First-principles data

When a C atom (in a molecule with no bond to the surface; bonded to 3 C and Hf; one of 2 alike) of intact adsorbed Hf(MeCp)2Me(OMe) on hydroxylated α-Al₂O₃ (0001) facet with bridge-bonded OH at a surface concentration of 15.3/nm² (adsorbed at a surface density of 0.73 × 10¹⁴ per cm²) is calculated with r2SCAN on r2SCAN+rVV10 geometries, the ground-state Bader charge of C is -0.02 e, the final-state partial charge on C from Bader analysis, including the charge of the core hole is -1.27 e, the number of electrons gained by the adsorbate on core-hole formation from Bader analysis, which overestimates the charge transfer is 0.06 and the range of initial-state C 1s core-level shifts among like atoms (max − min) is 0.11 eV. We ran r2SCAN on r2SCAN+rVV10 geometries on a C atom (bonded to 3 H and N; one of 6 alike) of intact adsorbed HfCp(NMe2)3 on a-SiO₂ with F coverage of 4.1 nm⁻² (adsorbed at a surface density of 0.69 × 10¹⁴ per cm²) (remark: one small patch, and a learned potential made the glass; the surface is metastable, as it has a lower form) and found that its ground-state Bader charge of C is 0.45 e, its final-state partial charge on C from Bader analysis, including the charge of the core hole is -0.74 e, its number of electrons gained by the adsorbate on core-hole formation from Bader analysis, which overestimates the charge transfer is 0.06 and its range of initial-state C 1s core-level shifts among like atoms (max − min) is 0.69 eV. When a C atom (bonded to 3 H and C; one of 3 alike) of intact adsorbed dicobalt hexacarbonyl tert-butylacetylene on fluorinated monoclinic HfO2(-111), with 18.3 F per nm² (coverage 0.76 per nm²) is calculated with r2SCAN on r2SCAN+rVV10 geometries (remark: the surface is metastable, as it has a lower form; a bond of the surface opens; less sure, as electrons probably drifted into a level that the hole pulls down), the final-state partial charge on C from Bader analysis, including the charge of the core hole is -1.06 e and the number of electrons gained by the adsorbate on core-hole formation from Bader analysis, which overestimates the charge transfer is 0.04. We ran r2SCAN on r2SCAN+rVV10 geometries on a C atom (in C5H7O2; bonded to 3 H and C; one of 2 alike) of reacted acetylacetone (enol) (split into C5H7O2 (on In) and H (on O)) on surface-hydroxylated bixbyite-structured In₂O₃(111) bearing 3.4 bridge-bonded OH per nm² (adsorbed at a surface density of 0.56 × 10¹⁴ per cm²) (remark: other products may be lower) and found that its ground-state Bader charge of C is 0.03 e, its final-state partial charge on C from Bader analysis, including the charge of the core hole is -1.10 e, its number of electrons gained by the adsorbate on core-hole formation from Bader analysis, which overestimates the charge transfer is 0.13 and its range of initial-state C 1s core-level shifts among like atoms (max − min) is 0.31 eV. When the V_Ta–C complex in trigonal Ta₂N (P3̄1m) (C adjacent to 5 Ta, with N of the host shifted off the regular lattice sites) is calculated with DFT-r2SCAN, the Bader charge on C is -1.78 e and the C Bader volume is 12.6 Å3. We ran r2SCAN on r2SCAN+rVV10 geometries on a C atom (bonded to 2 H and 2 C; 2.7 Å above the adsorbate-free surface's top heavy atom) of intact adsorbed Ru(EtCp)2 on bare cubic TaN(100), distorted (coverage 0.65 per nm²) (remark: the thin slab distorts; the surface is metastable, as it has a lower form; a lower magnetic state wasn't used; partly dissociated, with a bond stretched by over 18%; a bond of the surface opens) and found that its ground-state Bader charge of C is 0.11 e, its final-state partial charge on C from Bader analysis, including the charge of the core hole is -1.06 e and its number of electrons gained by the adsorbate on core-hole formation from Bader analysis, which overestimates the charge transfer is 0.61. We ran r2SCAN on r2SCAN+rVV10 geometries on a C atom (bonded to 3 H and Si) of intact adsorbed SiMeCl3 on Ru(0001) surface with a 1/4 ML p(2×2) oxygen adlayer in hcp hollow sites (adsorbed at a surface density of 0.99 × 10¹⁴ per cm²) (remark: at best metastable, as a reacted form is lower) and found that its ground-state Bader charge of C is -0.81 e, its final-state partial charge on C from Bader analysis, including the charge of the core hole is -1.46 e and its number of electrons gained by the adsorbate on core-hole formation from Bader analysis, which overestimates the charge transfer is 0.30. We ran r2SCAN on r2SCAN+rVV10 geometries on a C atom (bonded to 2 H, C and Al, and to W of the surface; C-C 1.52 Å, C-Al 2.16 Å, C-surface W 2.44 Å) of intact adsorbed AlEt3 on pristine tungsten (110) substrate (adsorbed at a surface density of 0.88 × 10¹⁴ per cm²) (remark: at best metastable, as a reacted form is lower) and found that its ground-state Bader charge of C is -0.56 e, its final-state partial charge on C from Bader analysis, including the charge of the core hole is -1.27 e and its number of electrons gained by the adsorbate on core-hole formation from Bader analysis, which overestimates the charge transfer is 0.57.